First-principles data

We ran DFT (PBEsol) on tetragonal Ag<sub>2</sub>In<sub>5</sub>Sn in P4mm and found that its volume per atom is 23 Å^3/atom.
We ran r2SCAN meta-GGA on omega-WB<sub>2</sub> and found that its density of states within about 0.4 eV of the Fermi energy is 0.245 states/eV per atom.
We ran DFT (PBEsol) on tetragonal Mn<sub>2</sub>NiCuBiSb in P-4m2 (superlattice, 2/2 stacking) and found that its mass density is 8.685 g cm⁻³, its mean NN distance is 2.570 angstrom, its length of lattice vector a is 4.232 angstrom, its unit cell dimension c is 12.02 angstrom, its mean nearest-neighbour (NN) distance of antimony for a coordination number of 10 is 2.813 angstrom and its mean nearest-neighbour (NN) distance of bismuth for a coordination number of 10 is 2.859 angstrom.
When cubic perovskite BaTiO<sub>3</sub> is calculated with r2SCAN meta-GGA, the length of lattice vector a is 3.994 angstrom, the mass density is 6.077 g cm⁻³, the mean NN distance is 2.162 angstrom and the mean nearest-neighbour (NN) distance of barium for a coordination number of 12 is 2.824 angstrom. Experiment gives BaTiO3 (Pm-3m) a = 4.01 Å (cubic, above 120 C) and a density of 6 g/cm³ (cubic perovskite).